Calculated properties

compound	system	method	remark	IR intensity per cell with the field normal to the surface [km/mol]
α-cristobalite SiO2(101) with 4.9 single silanols per nm²	band of the umbrella of CH3 bonded to O (3 modes per cell) at the reacting site after the step O-H* + Si(nPr)(OMe)3 → O-Si(OMe)3* + C3H8, 1.6 nm² cell	r²SCAN+rVV10	not checked against measurements; the product may have lower forms	0.7
hydroxylated α-Al2O3(0001) surface with 5.1 terminal and 5.1 bridging OH groups per nm²	band of the antisymmetric Al-O stretch of OH bonded to three Al (mixed with the bend of OH bonded to Al; motion of the slab's own bonds; 9 modes per cell), 1.4 nm² supercell	r²SCAN+rVV10	not checked against measurements	0.0
Si(100)-(2×1), with one H on each dimer atom	band of the antisymmetric deformation of CH3 bonded to C (2 modes per cell) at the reacting site after the step Si-H* + Ru(EtCp)(dmpd) → Si-Ru(EtCp)* + Hdmpd (dmpd = 2,4-dimethylpentadienyl), 1.2 nm² cell	r²SCAN+rVV10	not checked against measurements; the product may have lower forms	1.2
β-Si3N4(0001) surface terminated with 6.0 NH2 and 6.0 NH per nm²	band of the rock of NH2 bonded to Si (the higher in wavenumber of 2 such; one mode per cell) at the reacting site after the step N-H* + HfCp(NMe2)3 → N-Hf(C5H5)(NMe2)2* + HNMe2, 1.5 nm² supercell	r²SCAN+rVV10	not checked against measurements; the product may have lower forms	2.3